Calculations on C₁₂H₇NO₃ [P1̄, No. 2] (P = 1 GPa) with rVV10 yield a calculated E_gap of 1.7 eV.
Calculations on thallium arsenic selenide [R3m, No. 160] (ε_[11̄00] = +0.75%, uniaxial) with PET-OMAD-S (machine-learned potential) yield a ΔE vs. the undeformed cell of 0.048 meV/atom and a uniaxial normal stress (compression negative) of 0.084 GPa.
Calculations on Ti₄SnS₁₀ [C2/m, No. 12] with HSE06+D3 yield a cell parameter a of 13.17 Å, a cell length b of 3.446 Å, a length of lattice vector c of 13.47 Å, a mass per unit volume of 3.428 g/cm³, a mean nearest-neighbour (NN) spacing of 2.401 Å and a β (conventional cell) of 90.01 degrees.
Calculations on VPt₃ [Pm3̄m, No. 221] ((001)-plane biaxial strain: +2%) with DFT-PBEsol yield a calculated E_gap of 0.0 eV.
Calculations on CdMgS2 [I-42d] with DFT-PBEsol yield a formation energy from the elements of -1.0 eV/atom.
With DFT-HSE06, we obtain for La₇YO₁₂ [Pm, No. 6] a calculated direct band gap of 4.106 eV.
With DFT-PBEsol, we obtain for Be₃Zn₃S₄Te₂ [P3m1, No. 156] (remark: without LO-TO splitting) a maximum zone-center phonon frequency (no LO-TO splitting) of 619 cm^-1.
Calculations on ordered Fe₃Sn₀.₅Si₀.₅ [R3̄m, No. 166] with DFT-PBEsol yield a magnetic moment of 1.3 Bohr magnetons per atom.